| crystal | space group | system | functional | remark | result |
|---|---|---|---|---|---|
| SrIr2Si2 | #129 | (100) surface, 8.3 Å film | r2SCAN meta-GGA | - | WF 3.71 eV |
| Pt5In | Cmmm | - | r2SCAN meta-GGA | - | average volume per atom 15.9 Å³/atom |
| TaW2Mo8 | #12 | (110) surface, 4.1 Å film | DFT (PBEsol) | - | WF 4.22 eV |
| CdHgZn2S4 | #8 | - | DFT (PBEsol) | - | theoretical energy gap 0.67 eV |
| rutile magnesium difluoride | #136 | (110) surface, 13.1 Å film | DFT-LDA | - | EA 3.15 eV |
| Tl4InI5 | #71 | - | r2SCAN meta-GGA | - | average volume per atom 43.6 Å³/atom |
| ZrTi3N4H4 | I4mm | - | r2SCAN meta-GGA | - | mass density 4.044 g/cm³; mean distance to the closest neighbouring atom 2.083 angstrom; unit-cell parameter a 5.026 angstrom; lattice parameter c 9.587 angstrom; mean bond length at the Zr site for 8-fold coordination 2.187 angstrom; mean bond length at the Ti site for 8-fold coordination 2.144 angstrom |
| Cu2CdGeS3Se | Cm | - | r2SCAN+rVV10 | - | directionally averaged hole effective mass (harmonic mean) 0.304 m_e |
| Pb3TeO4I2 | #5 | neutral antisite I on the Pb sublattice (IPb) (site 2 of 3), 30-atom cell, from the pure elements | DFT (PBEsol) | - | E_form 3.48 eV |
| Sn4SbP2 | #166 | (10-11) surface, 10.5 Å film | DFT (PBEsol) | - | WF 4.57 eV |
| AuAlS2 | P2/c | (110) surface, 15.7 Å film | optPBE-vdW | - | EA 5.20 eV |
| HgZnSTe | #24 | neutral S self-interstitial (S_i), 32-atom cell, from the pure elements | r2SCAN+SOC | doubtful: it includes the strain energy of another functional's geometry | E_form 1.04 eV |
| MgHfCuZn | #216 | neutral antisite Hf on the Cu sublattice (HfCu), 32-atom cell | DFT (PBEsol) | - | average DOS within approximately ±0.4 eV of the Fermi level 0.447 states/eV per atom |
| Ag12In3Au | #42 | - | MACE-MPA-0 (machine-learned potential) | - | E_f -0.06 eV atom⁻¹ |
| Sr2Cu4AlGe3 | C222 | - | r2SCAN meta-GGA | - | unit-cell parameter a 5.942 angstrom; b 5.945 angstrom; lattice parameter c 10.39 angstrom |
| Y5Pt2Ag | #140 | - | HSE06 hybrid DFT | - | average DOS within approximately ±0.4 eV of the Fermi level 0.813 states/eV per atom |